Calculated properties

| formula | space group | system | theory | lowest ω_opt(Γ) (< 0 if imaginary) [cm⁻¹] |
|---|---|---|---|---|
| KScO2 | R-3m | +1.6% biaxial strain in the (0001) plane | LDA | 132.7 |
| tetragonal ZnCdTe₂ | P4̄m2 | +1.2% biaxial strain parallel to (001) | PBEsol+D3(BJ)+U | 38.91 |
| hexagonal cadmium telluride | P6₄22 | - | MACE-MPA-0 (machine-learned potential) | 25.39 |
| tetragonal MnCuCd₂ | P4/mmm | - | MACE-MPA-0 (machine-learned potential) | 84.26 |
| tetragonal ZrHfO₄ | P4/mmm | at 15 GPa | PBEsol | -171.4 |
| trigonal Hg₂STe | P3m1 | +0.5% biaxial strain parallel to (0001) | PET-OMat-S (machine-learned potential) | 18.11 |
| orthorhombic BaCaNb₂O₆ | Imm2 | - | MACE-MPA-0 (machine-learned potential) | -55.24 |
| KNaGeF6 | F-43m | -1.5% biaxial strain in the (001) plane, other dimensions held | PBEsol | -38.70 |
| tetragonal Ca₂ZnO₂Cl₂ | I4/mmm | - | MACE-MPA-0 (machine-learned potential) | 76.93 |
| trigonal Ta₂Nb₃CN₄ | P3m1 | - | MACE-MPA-0 (machine-learned potential) | 63.74 |
| trigonal CdZn₃S₃Se | P3m1 | - | PBEsol | 37.67 |
| tetragonal In₂PAs | P4̄m2 | uniaxial strain ∥ [001]: +1.5% | PBEsol | 58.92 |
| rhombohedral AgFeMn₂O₆ | R3 | - | SevenNet-l3i5 (machine-learned potential) | 89.59 |
| AsAlN2 | P3m1 | - | PBEsol | 99.77 |
| Al2PAs | P-4m2 | +2% uniaxial strain along [110], other dimensions held | PBEsol | 85.71 |
| HfV3O8 | P-4m2 | - | MACE-MPA-0 (machine-learned potential) | -128.3 |
| titanium(IV) sulfide | - | atomically thin sheet | LDA | 155.7 |
| BaSrZr2O6 | Fm-3m | on the lattice of BaCaZr2O6 | PBEsol | -153.9 |
| trigonal HgCdSTe | P3m1 | uniaxial strain ∥ [112̄0]: +1.5% | Stillinger-Weber (force field) | 59.75 |
| ZrMoCN | P3m1 | - | PBEsol | 143.3 |
| cubic Li₅PO | F4̄3m | - | PBEsol | -195.3 |
| orthorhombic InGa₂AlSb₄ | Pmm2 | - | PBEsol | 35.89 |
| trigonal VMoN₂ | P3̄m1 | - | PET-OMat-S (machine-learned potential) | 199.2 |
| cubic La₂RuAlO₆ | Fm3̄m | - | SevenNet-0 (machine-learned potential) | -204.7 |